Calculated properties

NiRu7 (space group P-6m2), -0.5% biaxial strain in the (10-10) plane by DFT-r2SCAN => lattice constant c 4.213 Å, density 12.09 g/cm³, mean distance to the nearest neighbour 2.600 Å, shortest distance from Ru to its first shell of neighbours 2.584 Å, longest distance from Ru to its first shell of neighbours 2.784 Å, strain normal to the (10-10) plane 0.385 %
HfS<sub>2</sub>Se<sub>4</sub>Zr<sub>2</sub> (space group P3m1, no. 156), -0.75% biaxial strain in the (0001) plane by rVV10 => volume 25 Å³ per atom
C<sub>14</sub>H<sub>20</sub>MnN<sub>2</sub>S<sub>10</sub> (space group P-1, no. 2) by mTASK (remark: doubtful) => mean electron mass 3.67 electron masses
NiRhAl4 (space group P3m1) by DFT-PBEsol => reflectance at 589 nm 68.16 %, refractive index at 589 nm 2.185, extinction coefficient at 589 nm 4.160, refractive index at 193 nm 0.830, extinction coefficient at 193 nm 2.089
NpNi2Ge2 (space group I4/mmm) by DFT-r2SCAN (remark: not the ground state) => density of states within about 0.2 eV of the Fermi level 1.151 states/eV per atom, spin polarisation near the Fermi level 18.36 %, largest spin moment on one atom 3.567 μB
MnNi<sub>5</sub> intermetallic (space group P-62m, no. 189) by DFT-r2SCAN => bulk modulus 192 GPa
Y<sub>2</sub>Ru<sub>3</sub>Cu intermetallic (space group R-3m, no. 166) by DFT-PBEsol => energy of formation -0.3 eV per atom
Ba<sub>5</sub>MgSTe<sub>5</sub> (space group Cm, no. 8) by DFT-r2SCAN => energy of formation -1.9 eV per atom
hafnium indium selenide (HfInSe<sub>2</sub>) (space group R-3m, no. 166) by mBEEF => density of states within about 0.2 eV of the Fermi level 0.433 states/eV per atom, mean Fermi velocity 6.019 10⁵ m/s
Al<sub>3</sub>As<sub>2</sub>Ga<sub>3</sub>P<sub>4</sub> (space group P3m1, no. 156) by PET-OMAD-S (machine-learned potential) => shear modulus (Hill average) 41.10 GPa, Young's modulus (Hill average) 104.3 GPa, elastic constant C11 138.6 GPa, elastic constant C12 48.34 GPa, elastic constant C13 38.92 GPa, elastic constant C33 147.2 GPa
ScPdNiGa intermetallic (space group F-43m, no. 216) by WC => density of states within about 0.2 eV of the Fermi level 0.549 states/eV per atom, mean Fermi velocity 5.441 10⁵ m/s
C<sub>24</sub>H<sub>15</sub>NF<sub>6</sub>O<sub>8</sub>S<sub>8</sub> (space group P-1, no. 2) by r²SCAN+D3(BJ) (remark: doubtful: the cell isn't fully relaxed) => hole mass (harmonic mean over directions) 1.998 m_e, shear modulus (Hill average) 12.06 GPa, Young's modulus (Hill average) 31.48 GPa, Poisson's ratio (Hill average) 0.305